First-principles data

With r²SCAN, we obtain for Al3CuRh4 (R-3m) a plasma energy ħω_p of 5.02 eV, a √⟨v_F²⟩ of 6.15 ×10⁵ m/s, an interconnect figure of merit ρλ of 12.5 ×10⁻¹⁶ Ω m², a ħω_p,min of 4.53 eV, a maximum plasma energy ħω_p of 5.25 eV and a ρ × λ (best axis) of 11.7 ×10⁻¹⁶ Ω m².

With r²SCAN, we obtain for SnRh5YP2 (P4/mmm) an imaginary part of the interband dielectric function at 3 eV of 13 and an imaginary part of the interband dielectric function at 5 eV of 7.6.

With r²SCAN, we obtain for K2W3O9(TeO3) (P21/c) a ⟨q_Bader⟩(K) of 0.90 e, a ⟨q_Bader⟩(W) of 3.13 e, a ⟨q_Bader⟩(Te) of 2.42 e and a ⟨q_Bader⟩(O) of -1.14 e.

Calculations on Ga2PtSr2 (C2/m) with r²SCAN yield a reflectance (λ = 450 nm) of 45 %, a reflectance (λ = 550 nm) of 63 %, a reflectance (λ = 633 nm) of 63 % and a reflectance (λ = 650 nm) of 62 %.

Calculations on InRh8La3 (R3m) with r²SCAN yield a bare conduction-electron plasma energy Ep of 3.03 eV, a lowest principal unscreened plasma frequency of 2.66 eV, a lowest-energy plasmon of 10.37 eV, a localized surface plasmon resonance quality factor −ε1/ε2 at 633 nm of 0.31, an opaque-surface solar absorptance α_sol of 37 % and a luminous transmittance T_lum for a 10 nm thin film of 20 %.

With HSE06, we obtain for NbSrKSe4 (P21/m) a calculated Eg^dir of 2.35 eV and a bandgap calculated with spin–orbit coupling (SOC) of 2.34 eV.

Calculations on Sr4As2O (I4/mmm) with r2SCAN+rVV10 shifted to the HSE06 gap yield an ordinary refractive index at 589 nm of 3.10 and a nc(589 nm) of 2.83.

Calculations on AgCsC2 (P42/mmc) with r²SCAN yield a ⟨V_Bader⟩(Cs) of 42.2 Å³, a ⟨V_Bader⟩(Ag) of 36.4 Å³ and a ⟨V_Bader⟩(C) of 18.9 Å³.

With r²SCAN, we obtain for Sr2Zn3In (Cm) a stiffness coefficient c44 of 26.7 GPa, a stiffness coefficient c55 of 19.9 GPa, a stiffness coefficient c66 of 23.5 GPa, a stiffness coefficient c15 of 2.9 GPa, a stiffness coefficient c25 of 8.1 GPa and a stiffness coefficient c35 of -1.0 GPa.

With r2SCAN+U shifted to the HSE06 gap, we obtain for V2O3 (Pbca) a static refractive index n(0) of 2.50, an electronic contribution to the dielectric constant of 6.25, a refractive index at a wavelength of 589 nm of 2.94, a long-wavelength birefringence of 0.129, an optical anisotropy Δn (589 nm) of 0.355 and a direct absorption onset at α = 1 μm⁻¹ of 2.20 eV.

Calculations on Pd15AuBi4 (P4/mmm) with r²SCAN yield a plasma energy ħω_p of 2.39 eV, a √⟨v_F²⟩ of 3.52 ×10⁵ m/s, an interconnect figure of merit ρλ of 33.6 ×10⁻¹⁶ Ω m², a ħω_p,min of 1.85 eV, a maximum plasma energy ħω_p of 2.61 eV and a ρ × λ (best axis) of 28.0 ×10⁻¹⁶ Ω m².

With r2SCAN+rVV10, we obtain for AsIF8 (C2/c) a ⟨V_Bader⟩(As) of 5.1 Å³, a ⟨V_Bader⟩(I) of 24.0 Å³ and a ⟨V_Bader⟩(F) of 14.9 Å³.

Calculations on In2RhBa8 (C2/m) with r²SCAN yield a total magnetic moment per atom of 0.02 μB/atom.

Calculations on WO2F (C2/c) with r2SCAN+U yield an n-type DOS effective mass of 1.4 m₀, an effective DOS Nc (T = 300 K) of 4.1e+19 cm^-3, a CB1–CB2 separation within the CBM spin channel of 0.66 eV, a mh* of 0.62 m₀, a density-of-states mass md* for holes of 11 m₀ and an effective density of states in the valence band at room temperature of 8.9e+20 cm^-3.

Calculations on C7H5MnNO5 (P21/c) with r2SCAN+rVV10 yield an n-type DOS effective mass of 8.6 m₀, an effective DOS Nc (T = 300 K) of 6.4e+20 cm^-3, a CB1–CB2 separation within the CBM spin channel of 0.00 eV, a mh* of 22 m₀, a density-of-states mass md* for holes of 18 m₀ and an effective density of states in the valence band at room temperature of 1.8e+21 cm^-3.

With r²SCAN, we obtain for CrLaO4Br (C2/m) an electron effective mass m* of 8.60 m₀.